Q: What does r2SCAN give for a Zn atom (bonded to 4 O; 2.61 Å from the defect) at interstitial H (charge -1; as a hydroxyl; nearest metals Zn at 2.3 Å, Zn at 2.5 Å, Zn at 2.6 Å, Zn at 2.6 Å and Ga at 2.8 Å) in amorphous gallium zinc oxide with an atomic Ga:Zn ratio of 1:1 (remark: not checked against measurements; a learned potential made the glass; metals trap two of the electrons; without the cell's charged background, about 0.2 eV higher per unit of positive charge; with the core hole its sign may differ)?
A: The initial-state Zn 1s binding-energy shift (relative to its element's mean in the defect-free film) is 0.18 eV and the initial-state Zn 1s binding-energy shift (relative to the same atom without the defect) is 0.56 eV.

Q: What does r²SCAN+rVV10 give for the reaction Mg-O + NH3 → Mg-NH2 + H-O of one molecule with one Mg-O bond in amorphous MgSiO3 (at one 2.19 Å bond picked as typical, with the attacked Mg bonded to 6 O, and the leaving O to 1 Si and 3 Mg at angles of 90°, 90° and 99° to the bond, at the transition state) (remark: a learned potential made the glass; other bonds change too; leaves out any barrier to the bond's final parting; a higher saddle may lie on the way)?
A: The imaginary wavenumber with the rest of the glass held still is 356 cm-1, the distance from the attacked Mg to the leaving O is 2.33 Å, the distance from the attacked Mg to the molecule's N is 2.14 Å, the distance from the molecule's N to the transferred H is 2.47 Å and the distance from the leaving O to the transferred H is 1.17 Å.

Task: estimate the rev-vdW-DF2 on r²SCAN+rVV10 geometries result for the reaction Nb-O + H2 → Nb-H + H-O of one molecule with one Nb-O bond in Nb2O5 in the amorphous state (attack at the Nb of one NbO7 unit, 1.89 Å bond taken as typical, leaving O shared by 2 Nb with a bridging angle of 139°) (remark: not checked against measurements; a learned potential made the glass; the search is unsure in glasses with a metal).
Answer: energy of the molecule beside the bond before it reacts (relative to the free gas and the empty glass) 0.08 eV

Q: What does LAK on r²SCAN geometries give for an O atom (bonded to 1 In and 2 Ga; 3.52 Å from the defect) at interstitial H (charge +1; as a hydroxyl; nearest metals Ga at 2.3 Å, Ga at 2.5 Å, In at 2.5 Å, Ga at 2.6 Å and Ga at 3.0 Å) in amorphous indium gallium oxide with an atomic In:Ga ratio of 1:5 (remark: such values missed their lab check; a learned potential made the glass)?
A: The quadrupole coupling C_Q of ¹⁷O is 5.88 MHz.

Q: What does binary-encounter-Bethe (BEB) theory on G0W0 levels//ωB97X-D3(BJ) give for gaseous MoO(OMe) (name: methoxooxomolybdenum) (remark: not checked against measurements)?
A: The peak total electron-impact ionization cross section is 11.8 Å² and the electron energy at the peak of the ionization cross section is 80 eV.

Q: What does DD-RSH-CAM give for a Ca substitutional on Sr in cubic perovskite SrTiO3?
A: The lowest stable charge is 0.00 e.

Q: What does HISS give for V_O + H near the interface of a-Al2O3 on a-SiO2 (z = 2.6 Å into amorphous Al2O3, with z = 0 at interface 1) (remark: one site in one model; includes a wider rearrangement of the stack; a lower structure may be missing; the passivant doesn't stay bonded at the defect; its depth differs with its charge; not checked against measurements)?
A: The passivation reaction energy (negative if exothermic) exchanging atoms with H2 molecules (Fermi level at mid-gap of amorphous Al2O3) is 0.01 eV.

Q: What does r²SCAN with semicore states give for an O atom (bonded to 1 In, 1 Ga and 1 Zn at 1.82 to 2.11 Å) in amorphous phase of In-Ga-Zn-O with 4:1:1 cation stoichiometry (undefected host, quenched structure no. 5) (remark: such values missed their lab check; a learned potential made the glass)?
A: The quadrupole coupling C_Q of ¹⁷O is 4.80 MHz.

Q: What does PW6B95-D3(BJ)//ωB97X-D3(BJ) give for an intermediate in the gas-phase exchange of ligands between CoCl2 and AlI3 to give CoClI and AlClI2 (quartet, with both the old and the new bonds) (remark: not checked against measurements)?
A: The enthalpy at 298 K relative to the separated reactants is -173.9 kJ/mol.

Q: What does ωB97X-D3(BJ) give for the transition state of the gas-phase abstraction Ru(Me-amd)2(CO)2 + CH3 → Ru(CH3NC(CH2)NCH3)(Me-amd)(CO)2 + CH4 (doublet path; Me-amd: N,N'-dimethylacetamidinate)?
A: The magnitude of the imaginary frequency is 1734 cm-1, the total Hirshfeld charge on the first reactant's atoms is -0.01 e and the net spin population on the first reactant's atoms is 0.47.

Task: estimate the r²SCAN+rVV10 result for the ligand transfer F* + SiH2Cl2 → Cl* + SiH2FCl, which hands Cl to a top Al atom (originally bonded to 3 O and 3 F) on surface-fluorinated α-Al2O3(0001), 15.3 F nm⁻² (cell area 1.37 nm²) (remark: this method missed its lab check on barriers; a surface atom is also pulled from its site).
Answer: activation barrier (from the adsorbed state) 3.05 eV, transition-state energy (relative to the separated reactants) 2.78 eV, reverse barrier (from the adsorbed products) 0.96 eV and overall barrier (largest rise from any state to a later one, desorption included) 3.05 eV

Q: What does LAK ΔSCF on r²SCAN geometries give for an In atom (neighbours O at 2.07, 2.09, 2.09, 2.16 and 2.24 Å; nearest metal Zn at 2.98 Å; 2.87 Å from the defect) at interstitial H (charge +1; as a hydroxyl; nearest metals Ga at 2.5 Å, In at 2.6 Å, In at 2.6 Å, In at 2.9 Å and In at 3.1 Å) in amorphous phase of In-Ga-Zn-O with 5:1:3 cation stoichiometry (remark: not checked against measurements; a learned potential made the glass; without the cell's charged background, about 0.2 eV higher per unit of positive charge)?
A: The core-level In 3d binding-energy shift (relative to its element's mean in the defect-free film) is 0.19 eV.

Task: estimate the rev-vdW-DF2//r²SCAN+rVV10 result for the reaction Hf* + 4 F* + 3 CH3OH(g) → HfF(OCH3)3(g) + 3 HF(g) at the added Hf atom (originally bonded to 6 F) on HfF4(100) carrying one additional HfF4 formula unit (cell area 1.52 nm²) (remark: r2SCAN+rVV10 missed its lab check on which materials etch).
Answer: overall reaction energy per atom removed 2.62 eV

Q: What does r²SCAN+rVV10 give for the reaction O-H* + SiH3Cl → O-SiH3* + HCl (first ligand exchange) on SiO2(101) (α-cristobalite, 4.9 single silanols/nm²) (simulation cell of area 1.63 nm²) (remark: so low a frequency is only rough)?
A: The lower bound on the transition state's imaginary frequency is 193 cm-1.

Task: estimate the r2SCAN result for migration of palladium in the plane of the coincidence interface between Rh(111) and the Ti-terminated (111) face of TiN (16:13 lattice match, 13.9° rotation, strains of -0.4% and -0.4% in TiN) (remark: this method missed its lab check; an idealized interface; metastable, as the host can rebuild around the defect).
Answer: activation energy including any defect formation (along [-101]) 3.14 eV, activation energy including any defect formation (along [1-21]) 3.14 eV, activation energy in the easiest direction minus the bulk's -0.42 eV and activation energy in the easiest direction minus the bulk's, plus the segregation energy -0.59 eV

Q: What does HSE06 give for Co on Hf's site in HfZrO4 (P-1) (an ordered alloy) (remark: the carriers may be the host's own; a charge may not be stable; a further charge may be stable; this method missed its lab check)?
A: The highest stable charge is 3 e.

Task: estimate the PBE0-D3(BJ)//ωB97X-D3(BJ) result for the gas-phase abstraction Ti(N(CH3)2)2Cl2 + H → Ti(N(CH3)2)2Cl + HCl (remark: the same calculation in ωB97M-V missed its lab check on transition metals' reaction enthalpies).
Answer: reaction enthalpy at 298 K 8.5 kJ/mol

Q: What does HISS give for fluorine incorporated in place of oxygen in an amorphous Ga-Zn-O network (Ga-to-Zn ratio of 5 to 1) (at an O position whose bonds measured 1.81 and 1.92 Å to Ga and 2.02 Å to Zn before the defect was introduced) (remark: a learned potential made the glass; not checked against measurements; one site in one model)?
A: The Fermi level, counted upwards from the conduction band minimum, at which the ion takes two electrons and parts into a neutral O vacancy and a distant ion (charge +1) is -0.27 eV.

Task: estimate the RPBE on r²SCAN geometries result for V substituted at the Ru position in non-crystalline Ru50Zr50 (mean of the per-site values) (remark: not checked against measurements; a learned potential made the glass; some hops end in hardly any well; sites were chosen for an easy hop of the host's atom).
Answer: barrier to hop into a neighbouring Ru vacancy 1.19 eV

Q: What does optB88-vdW//rev-vdW-DF2 give for the reaction Ni(iPr-amd)2(g) + 6 SiH2I2(g) → NiSi2(s) + 2 CH3CH(CH3)NC(CH3)NC(CH3)CH3(g) + 4 SiHI3(g) + 5 H2(g) (iPr-amd: N,N'-diisopropylacetamidinate) (remark: this method missed its lab check, putting depositions too far uphill)?
A: The electronic reaction energy is -0.30 eV, the reaction free energy with each gas at 1 bar (200 °C) is -3.12 eV, the reaction free energy with each gas at 1 bar (300 °C) is -3.62 eV and the reaction free energy with each gas at 1 bar (400 °C) is -4.12 eV.

Q: What does PBEsol ΔSCF on r²SCAN+rVV10 geometries give for an N atom (in C12H35HfN4; bonded to H, 2 C and Hf; donating an H bond to O; one of 3 alike) of reacted Hf(NEtMe)4 (turned into C12H35HfN4 (with H3 from the slab, on O)) on O-terminated TiN(111) (1 ML of O on the sites of the next N layer, with H on one third of the O atoms) (adsorbed at an areal density of 0.62/nm²) (remark: not checked against measurements; an idealized termination; other products may be lower; the hole is probably overscreened in this small cell)?
A: The core-level N 1s binding-energy shift (relative to N bonded to 2 C and Hf in gaseous Hf(NEtMe)4, after adding the adsorbate-free surface's work function) is 1.48 eV.

Task: estimate the transition-state theory with Eckart tunneling on PW6B95-D3(BJ)//ωB97X-D3(BJ) result for the gas-phase proton-transfer reaction Mo(OH)3F3 + H2O → Mo(OH)4F2 + HF (remark: the same calculation in ωB97M-V missed its lab check on rates).
Answer: log10 of the rate constant in cm³ molecule⁻¹ s⁻¹ (100 °C, high-pressure limit) -20.6, log10 of the rate constant in cm³ molecule⁻¹ s⁻¹ (200 °C, high-pressure limit) -19.2, log10 of the rate constant in cm³ molecule⁻¹ s⁻¹ (300 °C, high-pressure limit) -18.3 and log10 of the rate constant in cm³ molecule⁻¹ s⁻¹ (400 °C, high-pressure limit) -17.6

Q: What does RPBE on r²SCAN+rVV10 geometries give for a zero-bias junction of FE Hf0.5Zr0.5O2(001) (Pca2_1) with O-terminated IrO2(100) on both sides (8 cation planes thick, ordered alloy, rutile IrO2 strained to fit the film, abrupt single-domain model, polarization counted from cubic fluorite, with 1/2 O removed for each outermost cation at its top interface) (remark: not checked against measurements; an electrode reconstructed)?
A: The difference between the polarities in the two interfaces' mean electron barrier (polarized up minus down) is 0.72 eV and the energy difference between the polarities (polarized up minus down) is 0.13 J/m².

Q: What does r²SCAN-D4/SMD//B3LYP-D4 give for aqueous Al-N scission with HCl as the etching species (Al(NH2)2(NH3)-NHAl(NH2)2(NH3) cluster for AlN) (3 extra explicit H2O, [preassociated etchant] = 1 M, direct route, no adduct) (remark: this method missed its lab check; the change with temperature is unreliable; the metal has fewer neighbors than in many solids, so may react far more easily than its film; the metal may hold too few waters; ωB97M-V's barriers on metals are below measured ones; forms with a further bridge, which can be much lower, were left out)?
A: The log10 of the Eyring rate per bond in s⁻¹ (80 °C, 1 mol/L of preassociated etchant) is -2.4.

Task: estimate the G0W0@ωB97X-D3(BJ)//ωB97X-D3(BJ) result for gaseous AlCl2(NC4H8) (name: dichloro(pyrrolidino)aluminium) (remark: not checked against measurements).
Answer: binding energy of occupied level 20 (counted from the highest, with levels of like energy grouped) 24.1 eV, binding energy of occupied level 21 (counted from the highest, with levels of like energy grouped) 25.0 eV and binding energy of occupied level 22 (counted from the highest, with levels of like energy grouped) 28.2 eV

Q: What does r²SCAN+rVV10 give for the reaction Zr-O + HBr → Zr-Br + H-O of one molecule with one Zr-O bond in ZrO2 in the amorphous state (one site picked for a low-lying product, d(Zr–O) = 2.01 Å, ∠Zr–O–Zr = 146°, attacked Zr bound to 7 O, leaving O to 2 Zr) (remark: this method missed its lab check on reaction energies; a learned potential made the glass; other bonds change too; the search is unsure in glasses with a metal; the molecule falls apart with no barrier; the attacked bond doesn't fully break)?
A: The free energy of reaction (each gas at 1 bar, 25 °C) is 0.16 eV, the free energy of reaction (each gas at 1 bar, 400 °C) is 0.78 eV and the free energy of reaction (each gas at 1 bar, 900 °C) is 1.58 eV.

Task: estimate the r²SCAN+rVV10 on rescaled rev-vdW-DF2 geometries result for B diffusion into the Ru(10-11) surface (1.5 B atoms/nm², from the lowest-energy site within 2.15 Å below the surface to the lowest-energy site at a depth of 2.15–4.3 Å) (remark: not checked against measurements; a host atom moved far off its site).
Answer: overall barrier (without zero-point energy) 2.38 eV

Task: estimate the LDA + Kubo-Greenwood on PBEsol geometries result for random substitution of tungsten by platinum in W (Im-3m, No. 229) (defect-to-lattice-site ratio 3.0:100, frozen ions, orientationally averaged).
Answer: residual resistivity 21.5 μΩ cm and residual resistivity per defect concentration 7.2 μΩ cm per % of sites

Task: estimate the binary-encounter-Bethe (BEB) theory on G0W0 levels//ωB97X-D3(BJ) result for gaseous NH2F (name: fluoroamine) (remark: not checked against measurements).
Answer: total electron-impact ionization cross section at 12 eV 0.0249 Å², total electron-impact ionization cross section at 15 eV 0.222 Å², total electron-impact ionization cross section at 20 eV 0.789 Å², total electron-impact ionization cross section at 30 eV 1.98 Å², total electron-impact ionization cross section at 50 eV 3.24 Å² and total electron-impact ionization cross section at 70 eV 3.72 Å²

Q: What does PBEsol ΔSCF on r²SCAN+rVV10 geometries give for a Zr atom (in Cl3Zr; bonded to 3 Cl, and to 2 O of the surface) of the adsorbed product of the step O-H* + ZrCl4 → O-ZrCl3* + HCl on (001)-oriented anatase TiO2 after surface hydroxylation (4.7 × 10¹⁴ terminal OH groups/cm²) (adsorbed at an areal density of 0.78/nm²) (remark: its lab check passed, but had no case like this; the real surface's full reconstruction is left out; its calibration, in a metal, may not carry over; the product may have lower forms; less sure for a transition metal in a compound)?
A: The core-level Zr 3d5/2 binding energy (from the vacuum level of the adsorbate-free surface, calibrated to one measured line) is 187.24 eV.

Task: estimate the r²SCAN+rVV10 result for the reaction Si-O + HBr → Si-Br + H-O of one molecule with one Si-O bond in La2Si2O7 in the amorphous state (lowest identified by screening such bonds) (remark: this method missed its lab check on reaction energies; a learned potential made the glass; the search is unsure in glasses with a metal).
Answer: reaction energy (from the free gas and the empty glass, negative if favourable) -0.57 eV

Q: What does r²SCAN-D4//ωB97X-D3(BJ) give for the gas-phase dissociative ionization e⁻ + Sc(OH)(OEt)2 → Sc(OH)(OEt)⁺ + OEt + 2 e⁻ (remark: not checked against measurements; a structure keeps a stray imaginary mode)?
A: The thermochemical threshold energy at 0 K is 10.35 eV.